Calculated properties

F substituting for O in Y4ZnP4O in P-43m (1 in 4) was studied in PBEsol, where its unit cell dimension a equals 5.840 angstrom, its average nearest-neighbor distance at the 4-coordinate dopant site equals 2.324 angstrom and its atomic volume change ΔΩ/Ω0 equals -0.229 %. Neutral V_Ca in sodalite-type Ca₄Al₆O₁₃ (supercell size: 46 atoms) was studied in LDA, where its total magnetization of the cell equals 2 μ_B and its highest spin moment of any atom equals 0.667 μ_B. Within SevenNet-l3i5 (machine-learned potential), Hf1 N5 Ti2 V1 Zr1 in Imm2, orthorhombic is found to have a bulk modulus B of 262 GPa. Within rev-vdW-DF2, PtZnO₂ (platinum zinc oxide) in P4/nmm, tetragonal (remark: doubtful) is found to have an orientationally averaged effective hole mass (harmonic average) of 3.751 m0. Within PBE, a (100)-oriented surface of Co-Ag compound Co₃Ag in I4/mmm, tetragonal (7.4 Å thick film) is found to have a net spin moment of 1.29 μ_B/atom. Within PBE, B20 RuSi(001) (4.7 Å thick film) (remark: doubtful: it includes the strain energy of another functional's geometry) is found to have a surface energy of 1.96 J m⁻². Within PBEsol, PdNiGaAs (palladium nickel gallium arsenide) in Pmn2₁, orthorhombic is found to have a volume per atom of 14.6 Å³/atom. Neutral V_O in reidite (ZrSiO₄) (24-atom supercell, elemental reference states) was studied in r²SCAN, where its energy of formation equals 6.22 eV. Within PBE, a (100)-oriented surface of Fe-Co-Ni compound Fe₂CoNi in I-4m2, tetragonal (7.0 Å thick film) is found to have a net spin moment of 2.02 μ_B/atom. N substituting for O (site 2 of 4) in CdZn3O4 in P3m1 (1 in 16) was studied in PBE+D3 (remark: doubtful: it includes the strain energy of another functional's geometry), where its substitution energy E_sub equals 4.32 eV. Within PET-OMAD-S (machine-learned potential), ordered Cd₀.₅Zn₀.₅Se(11-20) in P3m1, trigonal (8.4 Å thick film) is found to have a surface energy of 0.28 J m⁻². The (11-20) surface of GaBAs2 in R3m (7.5 Å film) was studied in HSE06@PBE, where its E_vac − E_VBM equals 5.29 eV. Within PW91, the (11-20) surface of MgTiNi2Bi2 in R3m (6.4 Å film) is found to have a workfunction of 4.24 eV. Within GFN1-xTB (tight binding), neutral Rhᵢ in fcc Rh (27-atom supercell, elemental reference states) is found to have an energy of formation of 5.01 eV. Within HSEsol, Ba_La in LaYO₃ (lanthanum yttrium oxide) in P-3m1, trigonal (substitution level 1/6) is found to have a calculated largest spacing between adjacent energy levels near the Fermi level of 4.688 eV, a calculated highest occupied to lowest unoccupied eigenvalue gap of 0.000 eV, a total magnetization of the cell of 1 μ_B and a highest spin moment of any atom of 0.198 μ_B. Within PBE+D3(BJ), a free-standing 2D crystal of Ce1 O2 S2 Zr1 in R3m, rhombohedral (1-layer-thick film) is found to have a calculated band gap of 1.00 eV.